Compound	Symmetry	Case	Functional	Remark	Result
YNi2Si2	I4/mmm	-	LDA (VWN)	-	electronic DOS in a window of about ±0.2 eV centered on the Fermi energy 0.624 states/eV per atom
SnGe7	Pmm2	As substituting for Sn, 1 in 4	DFT (PBE)	-	substitution energy 0.29 eV
MgCdS$_2$	P3m1	-	DFT-LDA	-	computed max. energy gap near E$_F$ 1.628 eV; computed highest occupied to lowest unoccupied eigenvalue gap 1.628 eV
Zn$_2$La	Fd-3m	-	DFT (PBE)	-	electronic DOS in a window of about ±0.4 eV centered on the Fermi energy 0.634 states/eV per atom
ZrTiCS	R3m	(11-20) facet, film thickness 10.0 Å	RPBE	doubtful: it includes the strain energy of another functional's geometry	surface energy σ 1.69 J/m^2
WMoTe4	Cm	sheet, 1 layer	PBE+D3(BJ)	-	mean nearest-neighbor separation 2.722 Å; vertical height h between the lowest and highest atoms 3.644 Å; a 3.506 Å; b-axis length 6.074 Å
Mg$_5$CdO$_6$	C2/m	(100) facet, film thickness 13.9 Å	DFT (PBE)	-	electron affinity (EA) 3.36 eV
NaSi$_2$N$_3$	Cmc2$_1$	sodium-site cadmium ($\mathrm{Cd_{Na}}$), 25% Cd-doped	PBEsol+D3(BJ)	doubtful	total spin magnetic moment of the cell 0.183 μ_B; largest atomic spin magnetic moment 0.042 μ_B